Simulation summary

Formula, Symmetry, Case, Functional, Remark, Result
Si, "Fd-3m, No. 227", "Si primary knock-on atom (PKA), PKA coordinated by 4 Si, 144-atom supercell, 0 K, recoil direction [1 0.28 0.54], 26° from the direction to a bonded neighbor, impact parameter 1.0 Å with the Si atom 2.1 Å ahead, single trajectory, PKA energy 20.6 eV", r2SCAN molecular dynamics, -, distance of the struck atom from its site (at 36.37 fs) 2.53 Å; distance of the struck atom from its site (at 56.44 fs) 2.85 Å; distance of the struck atom from its site (at 83.03 fs) 2.78 Å
Cl on O's site in amorphous InGaZnO4 of low density (5.24 g/cm³), -, -, DFT-r2SCAN, a learned potential made the glass; not checked against measurements, "standard deviation over sites of the reaction energy of filling the O vacancy (from ½Cl2, charge 0 when empty and +1 when filled, Fermi level at the conduction band minimum) 0.45 eV; standard deviation over sites of the reaction energy of filling the O vacancy (from ½Cl2, charge +2 when empty and +1 when filled, Fermi level at the conduction band minimum) 0.52 eV"
hexagonal GaN, -, "fluorine–fluorine defect pair (F_i–F_i), charge -1, spin 1/2, about Cs symmetry, nucleus: Ga with 4 N at 1.90 to 1.97 Å, 1.9 Å from the atom with the most spin, mean of 2 alike", DFT-HSE06, "the sign means little, as η is near 1", quadrupole coupling eQVzz/h of ⁶⁹Ga 21.0 MHz; field-gradient asymmetry η 0.98
wurtzite AlN, -, "oxygen–oxygen defect pair (O_N–O_N), minimum-energy configuration at every charge state", DFT-r2SCAN, not checked against measurements, transition level above valence band (0/-2) 4.89 eV; pressure coefficient of the transition level's height above the valence band (0/-2) 15 meV/GPa; pressure coefficient of the transition level's depth below the conduction band (0/-2) 27 meV/GPa
Ge-site-doped SiGe (F-43m) with 8.7×10²⁰ N atoms per cm³ (3.7% of that sublattice), -, "chemically ordered alloy, ordered neutral dopants, lattice constants fixed at pristine r2SCAN values, dopant site symmetry 3m, SOC neglected", DFT-r2SCAN, "not checked against measurements; another form is close in energy, and other methods may prefer it", shift of the valence band edge on doping (aligned at the host's cores) -0.057 eV; spectral weight kept by the valence band edge 85 %; share of the valence band edge on N 1.4 %; spin splitting of the valence band edge (minority minus majority) 0.011 eV; shift of the conduction band edge on doping (aligned at the host's cores) -0.073 eV; spectral weight kept by the conduction band edge 53 %
gas-phase dissociative ionization e⁻ + Ti(NMe2)3 → Ti(NMe2)2⁺ + NMe2 + 2 e⁻, -, -, ωB97M-V//ωB97X-D3(BJ), not checked against measurements, thermochemical threshold energy at 0 K 9.27 eV
WSi2, I4/mmm, "free-standing 1.65 nm diameter [110] nanowire, 72 atoms per repeat, as W24Si48, 300 K, current along the wire", PBEsol on rescaled r2SCAN geometries, "not checked against measurements; functionals differ widely on its moments; its moments gain little, and may vanish with more k-points; the k-mesh may miscount a channel", ballistic conductance (Fermi level shifted by -0.2 eV) 7.53 G₀; ballistic conductance (Fermi level shifted by -0.1 eV) 5.06 G₀; ballistic conductance (Fermi level shifted by +0.1 eV) 5.66 G₀; ballistic conductance (Fermi level shifted by +0.2 eV) 6.56 G₀
In_B–H_ad complex in free-standing monolayer h-BN, -, -, rev-vdW-DF2, the conduction band edge is a weakly bound state; such values missed their lab check, transition level below conduction band (0/-1) 2.36 eV
the gas-phase dissociative electron attachment e⁻ + POI → PI + O⁻, -, -, PBE0-D3(BJ)//ωB97X-D3(BJ), not checked against measurements, thermochemical threshold energy at 0 K 4.68 eV
amorphous phase of In-Ga-Zn-O with 1:1:4 cation stoichiometry, -, "Zn atom (neighbours O at 1.89, 1.91 and 1.92 Å; nearest metal Zn at 2.85 Å; 2.32 Å from the defect) at an O vacancy (charge +2; the missing O was bonded to 1 In, 1 Ga and 1 Zn; nearest metals In at 2.2 Å, Zn at 2.3 Å, Ga at 2.8 Å, Zn at 3.1 Å and Zn at 3.4 Å)", HSE06 ΔSCF on r2SCAN geometries, "not checked against measurements; a learned potential made the glass; without the cell's charged background, about 0.2 eV higher per unit of positive charge", core-level Zn 2p binding-energy shift (relative to its element's mean in the defect-free film) 0.93 eV
4H-CSi, -, "nitrogen–vacancy defect pair (N_C–v_Si), 4H polytype, charge -2, spin 1/2, on the hexagonal site of C and the quasi-cubic site of Si, about C1 symmetry, nucleus: C with 4 Si at 1.87 to 1.90 Å, 2.91 Å from the atom with the most spin", r2SCAN on HSE06 geometries, in a test radical the isotropic part was over 25% off the all-electron value, isotropic ¹³C hyperfine coupling a 18.9 MHz; axial ¹³C hyperfine coupling b (A∥ = a + 2b) 4.35 MHz
TiN, Fm-3m, "interstitial Ar, another low site, Ar takes a site of N and pushes that atom out, Ar next to 4 N and 6 Ti, host N displaced off the lattice sites, 0.55 Å from the nearest ideal N site", DFT-r2SCAN, -, Bader charge of Ar -0.22 e; Bader volume of Ar 12.8 Å³
bare Ru(0001), -, "reaction C4H7O2* → C4H7O* + O* at a full inhibitor layer of butanoic acid (bound by nPrCOOH → C4H7O2* + ½ H2; 6.3 per nm²), 1.57 nm² cell", transition-state theory on optB88-vdW//r2SCAN+rVV10, r2SCAN+rVV10 missed its lab check on layers' densities and losses, "Arrhenius activation energy of the forward reaction (250 °C) 1.38 eV; log10 of the rate constant of the forward reaction in s⁻¹ (250 °C) 0.0; log10 of the forward rate per site in s⁻¹, ignoring the reverse reaction (250 °C) 0.0"
the gas-phase dissociative ionization e⁻ + GeH2(NMe2) → GeH2⁺ (as loosely held pieces) + NMe2 + 2 e⁻, -, -, PBE0-D3(BJ)//ωB97X-D3(BJ), not checked against measurements, thermochemical threshold energy at 0 K 10.93 eV
amorphous Ga2O3, -, "Ga atom (bonded to 4 O; 2.72 Å from the defect) at interstitial H (charge -1; as H on metal; nearest metals Ga at 1.6 Å, Ga at 2.0 Å, Ga at 2.7 Å, Ga at 2.8 Å and Ga at 3.2 Å)", LAK on r2SCAN geometries, such values missed their lab check; a learned potential made the glass; usually not the lowest form at this charge, quadrupole coupling C_Q of ⁷¹Ga -22.1 MHz
lone potassium atom on a free-standing one-layer 1H-WSe2 membrane with one missing Se atom in the top face, -, -, HSE06+rVV10 on r2SCAN+rVV10 geometries, the same calculation in r2SCAN+rVV10 missed its lab check, "binding energy (at its deepest site, against the free atom, positive if bound) 2.45 eV; energy relative to the free atom (at the transition state for passing through) 6.03 eV; energy relative to an adatom on the pristine sheet (at its deepest site) -1.31 eV; energy relative to an adatom on the pristine sheet (at the transition state for passing through) 7.18 eV"
the reaction Al(acac)(CH3)* → Al(acac)* + CH3* on Rh(111), -, acac: acetylacetonate, r2SCAN+rVV10//rev-vdW-DF2, the same calculation in rev-vdW-DF2 missed its lab check; the slab's lower magnetic state isn't used, activation barrier from the adsorbed reactant 0.72 eV
Al2O3, "R-3c, No. 167", "α-Al2O3 structure type, tensile axis ∥ [10-11], other σij = 0", DFT-r2SCAN, -, "lowest phonon frequency (over a small supercell's wavevectors without the translations, negative if imaginary, at 12.5% tensile strain) 2.66 THz"
amorphous phase of In-Ga-Zn-O with 1:1:2 cation stoichiometry, -, "In atom (neighbours O at 2.10, 2.11, 2.12, 2.14 and 2.36 Å; nearest metal Ga at 3.22 Å; 4.22 Å from the defect) at an O vacancy holding one H (charge 0; as H on metal; the missing O was bonded to 1 In, 1 Ga and 2 Zn; nearest metals In at 2.0 Å, In at 2.0 Å, Zn at 2.1 Å, Ga at 2.6 Å and Zn at 3.3 Å)", LAK on r2SCAN geometries, a learned potential made the glass; it may ionize in a larger cell; this form is never the stable one in HSE06, net s spin on the atom (in its PAW sphere) 0.005 electrons; net p spin on the atom (in its PAW sphere) 0.001 electrons; net d spin on the atom (in its PAW sphere) 0.000 electrons
wurtzite-structure ZnO with 75% of its cation sites occupied by Mg, -, "cell relaxed to zero stress, single Mg36Zn12O48 SQS, all units switched together via the layered hexagonal phase", DFT-r2SCAN, -, spontaneous polarization (half the charge switched along c) 77.3 μC/cm²
otherwise clean In0.5Ga0.5P(110) surface, -, "reaction H* + H* → H2(g) (recombinative desorption) at two bonded surface atoms (Ga-H and P-H), 1.36 nm² surface cell", r2SCAN+rVV10, this method missed its lab check on barriers; a higher saddle may lie on the way; one random arrangement of the alloy, activation barrier 1.61 eV; reverse barrier (from the adsorbed products) 1.30 eV
Ba-doped rock-salt MgO (2 Ba replacing Mg in 16 formula units), -, "one quasi-random cell, stress-free, space group Fmm2", r2SCAN+rVV10, not checked against measurements; the rock-salt cell is partly reconstructed, share of O in the valence band edge 0.91; share of Ba in the valence band edge 0.08; share of Mg in the conduction band edge 0.48; share of O in the conduction band edge 0.46; share of Ba in the conduction band edge 0.06
rutile GeO2, P42/mnm, "As on Ge's site next to interstitial H, charge 0, atom: As with 6 O at 1.86 to 2.31 Å, part of the defect", DFT-r2SCAN, -, Bader charge of As (ground state) 1.91 e
wurtzite OZn, -, "lithium–hydrogen defect pair (Li_Zn–H_i), charge 0, C3v symmetry, local vibrational mode: the 2nd highest of 5, a bend or wag of H across its bond to O, 2-fold degenerate", DFT-r2SCAN, -, isotope shift of the harmonic wavenumber (⁶Li in place of ⁷Li at the defect's Li) 9.6 cm-1